Computed values

ferroelectric lithium metatantalate, tungsten in an interstitial position
functional: DFT (r2SCAN)
Bader charge of the W atom in charge state +1: 1.65 e
Bader charge of the W atom in charge state 0: 1.34 e

α-diarsenic triselenide, tungsten in an interstitial position
functional: r2SCAN+rVV10
Bader charge of the W atom in charge state +3: 1.28 e
Bader charge of the W atom in charge state +2: 1.25 e
Bader charge of the W atom in charge state +1: 1.22 e
Bader charge of the W atom in charge state 0: 1.17 e
Bader charge of the W atom in charge state -2: 1.21 e

molybdenite (moly disulfide) in P6₃/mmc, tungsten in an interstitial position
functional: r2SCAN+rVV10
remark: this charge state isn't settled
Bader charge of the W atom in charge state +2: 1.42 e
Bader charge of the W atom in charge state +1: 1.32 e
Bader charge of the W atom in charge state 0: 1.20 e
Bader charge of the W atom in charge state -1: 1.17 e

α-aluminium trifluoride in R3̄c, tungsten in an interstitial position
functional: DFT (r2SCAN)
remark: this charge state isn't settled
Bader charge of the W atom in charge state -1: -0.36 e
Bader charge of the W atom in charge state -2: -0.94 e

zinc-blende GaAs in F-43m, interstitial W
functional: DFT (r2SCAN)
Bader charge of the W atom in charge state +2: 0.67 e
Bader charge of the W atom in charge state +1: 0.53 e
Bader charge of the W atom in charge state 0: 0.38 e

ZnInGaO4 in R3m, W on Zn's site
functional: DFT (r2SCAN)
Bader charge of the W atom in charge state +4: 3.02 e
Bader charge of the W atom in charge state +3: 2.70 e

bixbyite yttrium sesquioxide, tungsten in an interstitial position
functional: DFT (r2SCAN)
Bader charge of the W atom in charge state 0: 0.56 e

indium monophosphide, tungsten-for-indium substitution
functional: r2SCAN+rVV10
Bader charge of the W atom in charge state +2: 1.24 e
Bader charge of the W atom in charge state +1: 1.17 e

ordered Sc₀.₁₂₅Al₀.₈₇₅N in Cm, tungsten-for-scandium substitution, chemically ordered alloy
functional: DFT (r2SCAN)
remark: this charge state isn't settled
Bader charge of the W atom in charge state -1: 1.03 e
Bader charge of the W atom in charge state -2: 0.65 e

rutile tin(IV) oxide in P4₂/mnm, tungsten-for-tin substitution
functional: DFT (r2SCAN)
Bader charge of the W atom in charge state +2: 3.22 e

rutile magnesium difluoride, tungsten-for-magnesium substitution
functional: DFT (r2SCAN)
Bader charge of the W atom in charge state +4: 3.55 e
Bader charge of the W atom in charge state +3: 3.16 e
Bader charge of the W atom in charge state +2: 2.71 e
Bader charge of the W atom in charge state +1: 2.19 e
Bader charge of the W atom in charge state 0: 1.56 e
Bader charge of the W atom in charge state -2: 0.20 e

ordered Ge₀.₂₅Si₀.₇₅ in P4̄m2, tungsten in an interstitial position, chemically ordered alloy
functional: DFT (r2SCAN)
remark: may be far off, from a poor partition
Bader charge of the W atom in charge state 0: 0.07 e

3C-carborundum, tungsten-for-carbon substitution
functional: DFT (r2SCAN)
Bader charge of the W atom in charge state +4: 0.05 e
Bader charge of the W atom in charge state +2: -0.57 e

Y₃Al₅O₁₂ garnet, tungsten in an interstitial position
functional: DFT (r2SCAN)
Bader charge of the W atom in charge state +6: 3.08 e
Bader charge of the W atom in charge state +5: 2.71 e
Bader charge of the W atom in charge state +4: 2.33 e
Bader charge of the W atom in charge state +1: 1.36 e
Bader charge of the W atom in charge state 0: 1.17 e

c-boron nitride, tungsten in an interstitial position
functional: DFT (r2SCAN)
Bader charge of the W atom in charge state +3: 1.84 e
Bader charge of the W atom in charge state +2: 1.39 e
Bader charge of the W atom in charge state +1: 1.23 e
Bader charge of the W atom in charge state 0: 0.96 e
Bader charge of the W atom in charge state -2: 1.00 e

tausonite (strontium titanium trioxide), tungsten in an interstitial position
functional: DFT (r2SCAN)
remark: this charge state isn't settled
Bader charge of the W atom in charge state +1: 1.31 e

ceria (ceric oxide), tungsten in an interstitial position
functional: DFT (r2SCAN)
Bader charge of the W atom in charge state +6: 2.97 e
Bader charge of the W atom in charge state +4: 2.44 e
Bader charge of the W atom in charge state +3: 2.22 e
Bader charge of the W atom in charge state +2: 1.99 e

aluminium nitride, tungsten in an interstitial position
functional: DFT (r2SCAN)
remark: this charge state isn't settled
Bader charge of the W atom in charge state +3: 1.23 e
Bader charge of the W atom in charge state +2: 0.80 e

ordered Hf₀.₅Zr₀.₅O₂ in P1̄, tungsten-for-hafnium substitution, chemically ordered alloy
functional: DFT (r2SCAN)
Bader charge of the W atom in charge state +2: 3.15 e
Bader charge of the W atom in charge state +1: 2.82 e
Bader charge of the W atom in charge state 0: 2.46 e
Bader charge of the W atom in charge state -1: 2.17 e
Bader charge of the W atom in charge state -2: 1.92 e

rutile TiO2 in P42/mnm, interstitial W
functional: DFT (r2SCAN)
remark: this charge state isn't settled
Bader charge of the W atom in charge state +1: 1.92 e
Bader charge of the W atom in charge state 0: 1.76 e

monoclinic hafnium(IV) oxide in P2₁/c, tungsten in an interstitial position
functional: DFT (r2SCAN)
Bader charge of the W atom in charge state +6: 2.98 e
Bader charge of the W atom in charge state +5: 2.67 e
Bader charge of the W atom in charge state +3: 1.98 e
Bader charge of the W atom in charge state +2: 1.63 e
Bader charge of the W atom in charge state +1: 1.22 e
Bader charge of the W atom in charge state 0: 0.88 e

indium monoarsenide, tungsten in an interstitial position
functional: r2SCAN+rVV10
Bader charge of the W atom in charge state +2: 0.64 e

ferroelectric lithium metaniobate, tungsten-for-lithium substitution
functional: DFT (r2SCAN)
Bader charge of the W atom in charge state +5: 3.17 e
Bader charge of the W atom in charge state +4: 2.86 e
Bader charge of the W atom in charge state -1: 1.74 e

rhombohedral yttrium oxide fluoride, tungsten-for-yttrium substitution
functional: DFT (r2SCAN)
Bader charge of the W atom in charge state +3: 3.14 e
Bader charge of the W atom in charge state +2: 2.78 e
Bader charge of the W atom in charge state +1: 2.39 e
Bader charge of the W atom in charge state -1: 1.39 e
Bader charge of the W atom in charge state -2: 0.96 e
Bader charge of the W atom in charge state -3: 0.58 e

gallium mononitride, tungsten in an interstitial position
functional: DFT (r2SCAN)
remark: this charge state isn't settled
Bader charge of the W atom in charge state +3: 1.55 e

tetragonal lead(II) titanate in P4mm, tungsten-for-lead substitution
functional: DFT (r2SCAN)
Bader charge of the W atom in charge state +4: 3.16 e
Bader charge of the W atom in charge state +3: 2.86 e
Bader charge of the W atom in charge state +2: 2.41 e